Computed values

revPBE run on Li2InPb (space group Fm-3m) (remark: doubtful) finished: near-Fermi-level density of states (DOS, window half-width ≈ 0.2 eV) = 0.412 states/eV per atom, Fermi velocity averaged over the Fermi surface = 10.60 10⁵ m/s